Calculated properties

Crystal  Symmetry  System  Method  Remark  Result
6H-BaRuO<sub>3</sub>  -  phosphorus atom occupying an oxygen lattice site (PO) (site 2 of 2), 1 in 18  HSE06  -  density of states within about 0.4 eV of the Fermi level 0.335 states/eV per atom
tetragonal NpOSe  P4/nmm  sulfur atom occupying a selenium lattice site (SSe), 1 in 8  r2SCAN  doubtful  density of states within about 0.4 eV of the Fermi level 0.372 states/eV per atom; spin polarisation near the Fermi level 82.80 %
tetragonal Y<sub>2</sub>BiO<sub>2</sub>  I4/mmm  -  r2SCAN+SOC  -  density of states within about 0.4 eV of the Fermi level 0.131 states/eV per atom
Sn2Ge5  P1  neutral Sn vacancy (site 1 of 4), 28-atom cell  r2SCAN  -  density of states within about 0.4 eV of the Fermi level 0.226 states/eV per atom